formula, system, theory, remark, result
"interstitial O2 molecule in InGaZnO4 (amorphous, low density, 5.53 g/cm³)", "site: beside a void, form at q = 0: triplet O2, metal bonds: none on either O, EC − EF = 0 eV, reference: O2(g)", DFT-HSE06, "a learned potential made the glass; not checked against measurements, and a related check on crystals missed; without dispersion; one site in one model; includes a lasting rearrangement of the glass", charged-state formation energy (q = -1) 0.02 eV; charged-state formation energy (q = -2) 0.01 eV
interstitial O in a non-crystalline In-Ga-Zn mixed oxide (In:Ga:Zn = 1:3:2 by moles of metal), "at a site where it rests at charge 0 as a peroxide ion, with O bonded to Ga at 1.87 Å, Zn at 2.03 Å, and O bonded to Zn at 2.13 Å, In at 2.20 Å, Fermi level at the conduction band minimum, against ½O2", DFT-HSE06, "a learned potential made the glass; not checked against measurements, and a related check on crystals missed; one site in one model", charged-state formation energy (q = -2) -1.25 eV
CH3NCH2CHN(CH3)CH3 on Ni/Si-terminated NiSi(111), -, rev-vdW-DF2, this method missed its lab check, "ΔEf (vs. CH4(g), NH3(g), H2(g)) 3.20 eV"
"interstitial H near the interface of SiO2 with the polar 4H-SiC faces, (0001) and (000-1)", "1.0 Å into the 4H-SiC from interface 1, the Si face, (0001), of 4H-SiC against SiO2, bonded to 1 C + 1 Si at charge +1, bonded to 3 Si at charge -1, Fermi level at the VBM of 4H-SiC, against H2 molecules", DFT-r2SCAN, one site in one model; its depth differs with its charge; not checked against measurements, ΔHf (q = -1) 3.70 eV